First-principles data

| crystal | case | method | remark | result |
|---|---|---|---|---|
| amorphous Al2O3 with 7.2 F atoms/nm² | surface Al atom (bonded to F and 4 O, and to Cl of the adsorbate; 1.8 Å below the adsorbate-free surface's top heavy atom) beside intact adsorbed HCl, coverage 0.90 per nm² | r²SCAN on r²SCAN+rVV10 geometries | one small patch, and a learned potential made the glass; the surface is metastable, as it has a lower form; a bond of the surface opens | ground-state partial charge on Al from Bader analysis 2.52 e; Al Bader charge (core-hole state, incl. hole charge) 2.91 e |
| Al1 N1 | W_Al defect, charge +3, atom: Al with 4 N at 1.86 to 2.02 Å, 3.2 Å from the defect | r²SCAN | - | ground-state q_Bader(Al) 2.40 e; change in Al Bader charge relative to the perfect crystal 0.00 e |